DFT results

At the r2SCAN+rVV10 level, a surface Al atom (bonded to 8 Al, and to N of the adsorbate; 0.1 Å above the adsorbate-free surface's top heavy atom; one of 2 alike) beside intact adsorbed N2O on uncovered (111) face of aluminum (surface concentration Γ = 0.91 nm⁻²) (remark: at best metastable, as a reacted form is lower) shows a smallest bond length d(Al–Al) of 2.72 Å, a longest Al–Al bond length of 2.97 Å and a surface–adsorbate Al–N bond length of 1.95 Å.